Calculated properties

| formula | space group | functional | remark | E_form [eV per atom] |
|---|---|---|---|---|
| ordered Sn0.5Ge0.5S0.5Se0.5 | Pmmn, orthorhombic | PET-OMat-S (machine-learned potential) | - | -0.3 |
| NiCo3B4 | Cm, monoclinic | optPBE-vdW | - | -0.3 |
| ordered Hf0.5Ti1.5CAs | P3m1, trigonal | DFT (r2SCAN) | - | -1.0 |
| Rh4As4Te3Se | R3 | PET-OMAD-S (machine-learned potential) | - | -0.5 |
| ordered Hf0.5Zr0.5NbSi | I4mm, tetragonal | r2SCAN+SOC | doubtful: it includes the strain energy of another functional's geometry | -0.8 |
| Ti10Zn8AlGa | I4/mmm | DFT-PBEsol | - | -0.3 |
| NbZrCo4Ge4 | Cmmm, orthorhombic | hybrid DFT (HSE06) | - | -0.2 |
| NiBi2F8 | C2/m | rVV10 | not the ground state | -2.3 |
| Zn2Ba2O2SeTe | P3m1, trigonal | hybrid DFT (HSE06) | - | -1.8 |
| NpThO2Se2 | Imma, orthorhombic | DFT-PBEsol | - | -2.5 |
| PtV8 | I4/mmm, tetragonal | DFT-PBEsol | - | -0.2 |
| HgScRbF6 | P312, trigonal | DFT-PBEsol | - | -2.9 |
| Sr2SbAsO6 | C2/m, monoclinic | PBEsol+D3 | doubtful: it includes the strain energy of another functional's geometry | -2.1 |
| InZnLa6 | I4/mmm, tetragonal | hybrid DFT (HSE06) | doubtful: it includes the strain energy of another functional's geometry | -0.2 |
| SnSiGe2 | Pmc21 | hybrid DFT (HSE06) | doubtful: it includes the strain energy of another functional's geometry | 0.1 |
| LiNbO3-type zinc metastannate | R3c, rhombohedral | DFT-PBEsol | - | -1.6 |
| ordered In0.5Al0.5Se | Pnma, orthorhombic | hybrid DFT (HSE06) | doubtful: it includes the strain energy of another functional's geometry | -0.7 |
| ordered Rb2MgI0.5Cl0.5Br3 | C2/m, monoclinic | DFT (LDA) | doubtful: it includes the strain energy of another functional's geometry | -2.0 |
| Sr4O3F2 | C2/m, monoclinic | DFT-PBEsol | - | -3.1 |
| Mg2Ru2Sn | P4/mbm | rev-vdW-DF2 | doubtful: it includes the strain energy of another functional's geometry | 0.1 |
| ordered InAs0.25Sb0.75 | I-42m, tetragonal | DFT (LDA) | doubtful: it includes the strain energy of another functional's geometry | -0.1 |
| CoPd2Ge5Sb3 | P1 | DFT (r2SCAN) | - | 0.0 |
| spinel zinc gallate | Fd-3m, cubic | SevenNet-l3i5 (machine-learned potential) | - | -1.8 |
| ordered SrTa0.5Nb0.5NO2 | I4, tetragonal | TPSS | doubtful: the pseudopotential, basis or grid may have caused an error | -2.3 |
| Cu6Ag | R-3, rhombohedral | PET-MAD-S 1.6 (machine-learned potential) | - | 0.1 |
| W3NbHf4C6 | P1, triclinic | DFT-PBEsol | - | -0.7 |
| Ca3Sn | P63/mmc | PET-MAD-S 1.6 (machine-learned potential) | - | -0.5 |
| BiAgSTe | P4/nmm, tetragonal | MS1 | doubtful: it includes the strain energy of another functional's geometry | -0.1 |
| AlNbC | P4/nmm, tetragonal | hybrid DFT (HSE06) | doubtful: it includes the strain energy of another functional's geometry | -0.3 |
| Sn2NiPd | P-3m1, trigonal | hybrid DFT (HSE06) | doubtful: it includes the strain energy of another functional's geometry | -0.4 |
| Bi3Sn2Au4 | C2/m, monoclinic | hybrid DFT (HSE06) | doubtful: it includes the strain energy of another functional's geometry | 0.0 |
| ordered Ba0.5Sr0.5SO4 | P-3m1, trigonal | DFT (r2SCAN) | - | -2.4 |